Simulation summary

Compound & Case & Theory & Remark & ¹⁷O quadrupolar coupling constant C_Q [MHz] \\
\hline
amorphous InGaZnO4 (cooled at 270 K/ps) & O atom (bonded to 1 Ga and 2 Zn; to 1 In, 1 Ga and 2 Zn without the defect; 2.08 Å from the defect) at interstitial H (charge -1; as a hydroxyl; nearest metals Zn at 2.5 Å, Ga at 2.8 Å, In at 2.9 Å, Zn at 3.0 Å and Ga at 3.1 Å) & LAK on r²SCAN geometries & such values missed their lab check; a learned potential made the glass; metals trap two of the electrons, and in HSE06 such forms are almost never as stable as charge +1; includes a lasting rearrangement of the glass & -3.81 \\